Computed values

Calculations on the Fᵢ defect in antimonselite (Sb₂Se₃) with r2SCAN+rVV10 yield a QTAIM charge of the F atom with the defect in the +1 charge state of -0.76 e and a QTAIM charge of the F atom with the defect in the -1 charge state of -0.81 e.
Calculations on interstitial F in a stack of amorphous HfO2 between TiN(001) electrodes (2.2 Å inside the electrode from interface 1, 8.6×10¹³ per cm²) with LAK (remark: one site in one model; the defect moves or rebonds away from this site; only metastable here) yield a fluorine Bader charge of -0.88 e.
Calculations on the Fᵢ defect in ordered Hf₀.₅Zr₀.₅O₂ [#2] (chemically ordered alloy) with r2SCAN (remark: the guest may have taken a host atom's site) yield a QTAIM charge of the F atom with the defect in the +3 charge state of -0.79 e and a QTAIM charge of the F atom with the defect in the +2 charge state of -0.79 e.